First-principles data

According to WC, Pt3AgCuIn (P-6m2) (at 2.5 gigapascals) has an average DOS within approximately ±0.2 eV of the Fermi level of 0.455 states/eV per atom.
At the r2SCAN+rVV10 level, Pd3Ni3GeSi2 (P-6) shows an average DOS within approximately ±0.2 eV of the Fermi level of 0.235 states/eV per atom.
According to DFT (LDA), LiIn (Pm-3m) has an average DOS within approximately ±0.2 eV of the Fermi level of 0.275 states/eV per atom and a mean carrier speed at the Fermi energy of 12.62 10⁵ m/s.
According to PW91, SbAl2NP2 (I-4m2) (remark: doubtful) has an average DOS within approximately ±0.2 eV of the Fermi level of 0.233 states/eV per atom.
At the WC level, TiTa2 (Fd-3m) shows an average DOS within approximately ±0.2 eV of the Fermi level of 2.001 states/eV per atom, a spin polarization near the Fermi level of -22.18 % and a maximum local spin moment of 0.449 μ_B.
At the DFT-PBEsol level, B1 LaP ((001)-plane biaxial strain: +3%, cell clamped out of plane) (remark: doubtful) shows an average DOS within approximately ±0.2 eV of the Fermi level of 0.097 states/eV per atom.
At the DFT (r2SCAN) level, fluorite HfH2 (Fm-3m) shows an average DOS within approximately ±0.2 eV of the Fermi level of 0.391 states/eV per atom and a mean carrier speed at the Fermi energy of 2.914 10⁵ m/s.
At the rSCAN level, alpha-SnO (under biaxial strain of -3% in the (001) plane) shows an average DOS within approximately ±0.2 eV of the Fermi level of 0.061 states/eV per atom.
According to DFT (r2SCAN), Cs2TlNiF6 (Fm-3m) (at 15 gigapascals) has an average DOS within approximately ±0.2 eV of the Fermi level of 0.066 states/eV per atom, a spin polarization near the Fermi level of -47.14 % and a maximum local spin moment of 1.450 μ_B.
According to WC, CuGaC (F-43m) has an average DOS within approximately ±0.2 eV of the Fermi level of 0.047 states/eV per atom.
According to DFT (r2SCAN), Fe4STe3 (Pmm2) (under biaxial strain of +1% in the (100) plane) has an average DOS within approximately ±0.2 eV of the Fermi level of 0.638 states/eV per atom, a spin polarization near the Fermi level of 16.08 % and a maximum local spin moment of 2.624 μ_B.
At the DFT-PBE level, B2 ZrCu shows an average DOS within approximately ±0.2 eV of the Fermi level of 1.413 states/eV per atom and a mean carrier speed at the Fermi energy of 2.917 10⁵ m/s.
At the RPBE+SOC level, a sheet of TaSnTe4 (+2% biaxial strain in its plane) (remark: doubtful) shows an average DOS within approximately ±0.2 eV of the Fermi level of 0.336 states/eV per atom.
According to LAK, CaSnBi2 (P4/mmm) has an average DOS within approximately ±0.2 eV of the Fermi level of 0.487 states/eV per atom.
According to WC, alpha-TiAu has an average DOS within approximately ±0.2 eV of the Fermi level of 0.530 states/eV per atom.
At the DFT-PBEsol level, Hf3TiN4 (Pm-3m) (uniaxial [111] strain of +1.2%) shows an average DOS within approximately ±0.2 eV of the Fermi level of 0.364 states/eV per atom, an energy relative to the unstrained structure of 1.570 meV atom⁻¹ and a uniaxial tensile stress (negative in compression) of 4.056 GPa.
At the DFT-PBEsol level, HfZrTiN3 (P3m1) shows an average DOS within approximately ±0.2 eV of the Fermi level of 0.353 states/eV per atom.
According to DFT-PBEsol, ZrTi3NbN5 (I4mm) (under biaxial strain of +2.4% in the (001) plane) has an average DOS within approximately ±0.2 eV of the Fermi level of 0.428 states/eV per atom, an energy relative to the unstrained structure of 23.22 meV atom⁻¹ and a mean in-plane stress (negative in compression) of 14.55 GPa.
According to rev-vdW-DF2, HfTiGe2 (Amm2) has an average DOS within approximately ±0.2 eV of the Fermi level of 0.445 states/eV per atom and a mean carrier speed at the Fermi energy of 4.315 10⁵ m/s.
At the DFT-PBE level, CaFe2P2 (I4/mmm) shows an average DOS within approximately ±0.2 eV of the Fermi level of 0.428 states/eV per atom.
According to DFT (LDA), RbGaCuAs2 (P-4m2) (at 2 GPa) (remark: doubtful) has an average DOS within approximately ±0.2 eV of the Fermi level of 0.197 states/eV per atom.
According to revTPSS, CdSnSe2 (P-6m2) has an average DOS within approximately ±0.2 eV of the Fermi level of 0.227 states/eV per atom.
At the DFT-PBEsol level, ZrTa2 (I4/mmm) shows an average DOS within approximately ±0.2 eV of the Fermi level of 1.281 states/eV per atom.
According to DFT (r2SCAN), hexagonal NiSe has an average DOS within approximately ±0.2 eV of the Fermi level of 0.622 states/eV per atom and a mean carrier speed at the Fermi energy of 4.149 10⁵ m/s.
At the PBE+D3(BJ) level, PdAsSe (Immm) (at 20 gigapascals) shows an average DOS within approximately ±0.2 eV of the Fermi level of 0.452 states/eV per atom.
According to DFT (LDA), HgSnSe3 (P3m1) (uniaxial [11-20] strain of +3.6%) has an average DOS within approximately ±0.2 eV of the Fermi level of 0.564 states/eV per atom, an energy relative to the unstrained structure of 5.261 meV atom⁻¹ and a uniaxial tensile stress (negative in compression) of 1.901 GPa.
At the DFT-PBE level, AuCu2 (I4/mmm) (uniaxial [110] strain of -1%) shows an average DOS within approximately ±0.2 eV of the Fermi level of 0.302 states/eV per atom, a mean carrier speed at the Fermi energy of 10.41 10⁵ m/s, an energy relative to the unstrained structure of 0.710 meV atom⁻¹ and a uniaxial tensile stress (negative in compression) of -1.374 GPa.
According to DFT-PBE, OsTcO6 (P4/mmm) (+1.5% uniaxial deformation along [001], cell otherwise fixed) has an average DOS within approximately ±0.2 eV of the Fermi level of 0.301 states/eV per atom.
According to DFT (LDA), GaAlB2N4 (P3m1) has an average DOS within approximately ±0.2 eV of the Fermi level of 0.343 states/eV per atom.
At the DFT-PBEsol level, a two-dimensional (2D) nanosheet of ZrSnSe2S2 shows an average DOS within approximately ±0.2 eV of the Fermi level of 0.178 states/eV per atom.
According to DFT-PBE, Ir2PtNiSi4 (Pm) (under biaxial strain of -1.6% in the (100) plane) has an average DOS within approximately ±0.2 eV of the Fermi level of 0.254 states/eV per atom and a mean in-plane stress (negative in compression) of -5.352 GPa.
At the DFT-PBE level, rock-salt HfN (Fm-3m) (under biaxial strain of -1.5% in the (001) plane) shows an average DOS within approximately ±0.2 eV of the Fermi level of 0.303 states/eV per atom, a mean carrier speed at the Fermi energy of 10.83 10⁵ m/s, an energy relative to the unstrained structure of 11.61 meV atom⁻¹ and a mean in-plane stress (negative in compression) of -11.35 GPa.